{"compound": "clean Ru(0001)", "system": "surface Ru atom (bonded to 9 Ru, and to O and C of the adsorbate; level with the adsorbate-free surface's top heavy atom; one of 3 alike) beside intact adsorbed tricarbonyl(2,3-dimethylbutadiene)ruthenium, θ = 0.99 nm⁻²", "method": "PBEsol ΔSCF on r2SCAN+rVV10 geometries", "remark": "its lab check passed, but had no case like this; at best metastable, as a reacted form is lower", "Ru 3d5/2 core-level binding energy relative to E_F (calibrated against one experimental peak) [eV]": 279.95, "XPS chemical shift of Ru 3d5/2 from the substrate component [eV]": -0.04}